{"formula": "C", "sg": "Fd-3m", "case": "Hf_{C}, spin magnetic moments of 0 and 1 μB in charge states 0 and -1, respectively", "xc": "r2SCAN", "remark": "one charge would lose its carrier to a band", "configuration-coordinate difference ΔQ between the q = 0 and q = -1 equilibrium geometries [amu^½ Å]": 5.86, "maximum atomic displacement between charge states 0 and -1 [angstrom]": 0.41}
{"formula": "the gas-phase reaction Si(CH3)2(N(CH3)2)2 + Si(OH)(CH3)(OSiH3)2 → Si(CH3)(OSiH3)2(OSi(CH3)2(N(CH3)2)) + HN(CH3)2", "case": "second reactant: a molecular model of a silanol beside a methyl; surface modeled: a low-k organosilicate", "xc": "transition-state theory with Eckart tunneling on ωB97M-V//ωB97X-D3(BJ)", "remark": "not checked against measurements; part of the path wasn't followed, so the barrier may be higher", "log10 of the bimolecular rate constant in cm³/(molecule·s) at 100 °C (high-pressure limit)": -22.0, "log10 of the bimolecular rate constant in cm³/(molecule·s) at 200 °C (high-pressure limit)": -21.2, "log10 of the bimolecular rate constant in cm³/(molecule·s) at 300 °C (high-pressure limit)": -20.6, "log10 of the bimolecular rate constant in cm³/(molecule·s) at 400 °C (high-pressure limit)": -20.2}
{"formula": "ZnGaInO4", "sg": "P2/m", "case": "(Al_{Ga} + F_{i}) complex, Ga and Zn ordered in rows, charge +2, spin 3/2, about C1 symmetry, nucleus: Zn with 4 O at 1.94 to 2.00 Å, 4.23 Å from the atom with the most spin", "xc": "PBEsol on HSE06 geometries", "remark": "the isotropic part lacks core polarization", "a_iso(⁶⁷Zn) [MHz]": -5.19, "⁶⁷Zn dipolar hyperfine coupling T (A∥ = a_iso + 2T) [MHz]": 0.87}
{"formula": "Si(100)-2×1 covered by OH and H (one each per dimer), same-side OH arrangement along the dimer row", "case": "reaction O-H* + MoO2Cl2 → O-MoO2Cl* + HCl (first ligand exchange), lateral cell area of 1.18 nm²", "xc": "rev-vdW-DF2//r2SCAN+rVV10", "remark": "r2SCAN+rVV10 missed its lab check on barriers", "E_a from the adsorbed state [eV]": 0.69, "apparent barrier referenced to separated reactants [eV]": -0.13, "E_a,rev (from adsorbed products) [eV]": 0.12, "E_a,overall incl. desorption (largest energy increase from any state to a later one) [eV]": 0.69}
{"formula": "periodic (110) heterostructure of alternating B1-phase SrO and BaO layers", "case": "sublayers of 1 and 1 cation planes, respectively, stress-free P4mm structure", "xc": "r2SCAN+rVV10", "remark": "not checked against measurements", "CN_eff(Ba)": 6, "Δr_max(Ba) from the ideal site [angstrom]": 0.02, "Δr_max(O) from the ideal site [angstrom]": 0.02}
{"formula": "m-HfO2", "case": "Ir_{Hf}, spin magnetic moments of 0 and 1 μB in charge states +1 and 0, respectively", "xc": "r2SCAN", "remark": "the spin is unsure; this method missed its lab check", "E(+/0) - E_VBM [eV]": 1.09, "E_CBM - E(+/0) [eV]": 3.49}
{"formula": "Pd2Si", "sg": "P-62m", "case": "v_{Pd}, 3g Wyckoff site of Pd", "xc": "PBEsol + dilute-defect thermodynamics", "remark": "not checked against measurements; the crystal distorts easily, so it may depend on the cell", "effective defect formation energy in the stoichiometric compound at low temperature [eV]": 1.16}
{"formula": "the reaction CH3OH* → CH3* + OH* on Rh(111) precovered with 9.9 CO per nm²", "case": "1.01 nm² cell", "xc": "rev-vdW-DF2", "remark": "the barrier may be too high, as the path starts above the reactants' lowest state", "d(C–O) at the transition state for the bond being cleaved [angstrom]": 2.20, "absolute value of the transition-state imaginary frequency, frozen slab [cm^-1]": 498, "total net Bader charge of the adsorbed species in the TS geometry [e]": -0.04, "ZPE difference between transition state and initial state [eV]": -0.15}
{"formula": "SiF3CH3 on CsCl-type RuSi(110) terminated by both Ru and Si", "xc": "RPBE//rev-vdW-DF2", "remark": "the same calculation in rev-vdW-DF2 missed its lab check", "E_ads (negative if bound) [eV]": 0.14, "E_form using CH4, SiH4, HF and H2 gases as references [eV]": -3.24}
{"formula": "the first intermediate in the aqueous cleavage of the Si-O bond of SiF3-OSi(OSiH3)3 (a cluster model of SiO2) by water", "case": "3 further explicit waters, in pure water, associative path; at this point: adduct", "xc": "ωB97M-V/SMD//B3LYP-D4", "bond order (Wiberg) of the Si–O linkage to the departing fragment": 0.68, "IAO charge on the central Si atom [e]": 2.03, "intrinsic atomic orbital (IAO) charge of the departing oxygen [e]": -1.02}
{"formula": "GaN", "case": "P_{N}, spin magnetic moments of 1 and 0 μB in charge states +1 and 0, respectively", "xc": "HISS", "remark": "such values missed their lab check", "reorganisation energy λ for q = +1, starting at the q = 0 equilibrium geometry [eV]": 0.44, "Huang–Rhys factor for lattice relaxation after the charge-state change 0 → +1, evaluated in charge state +1": 9.7, "effective phonon energy at charge +1, +1/0 configuration coordinate [meV]": 36, "reorganisation energy λ for q = 0, starting at the q = +1 equilibrium geometry [eV]": 0.57, "Huang–Rhys factor for lattice relaxation after the charge-state change +1 → 0, evaluated in charge state 0": 11, "effective phonon energy at charge 0, +1/0 configuration coordinate [meV]": 44}
{"formula": "dissociation of adsorbed SiH2F into adsorbed SiHF and adsorbed H on the Si-terminated (021) surface of C49-TiSi2 (indexed with a < c < b)", "xc": "RPBE//rev-vdW-DF2", "remark": "the surface itself rearranges", "E_TS − E_IS, with the adsorbed reactant as initial state [eV]": 0.53}